{"formula": "HfCu2In", "case": "(110) film, about 9 Å thick", "xc": "GGA-PBEsol", "lattice constant a [Å]": 4.465, "lattice constant b [Å]": 6.314, "mean distance to the nearest neighbour [Å]": 2.691, "height between the outermost atoms [Å]": 7.081}
{"formula": "Hg2Zn2SeTe3", "sg": "P-4m2", "xc": "HSE06", "computed widest gap near the Fermi level [eV]": 0.655, "computed gap between filled and empty levels [eV]": 0.655}